First-principles data

| Crystal | Case | Theory | Volume per cation site [Å³] |
|---|---|---|---|
| tetragonal (P42/nmc) Hf0.25Zr0.75O2 with Gd on 6.25% of the cation sites and compensating vacancies on 1.56% of the O sites | stress-free, one quasi-random Zr23Hf7Gd2O63 cell | r²SCAN+rVV10 | 33.75 |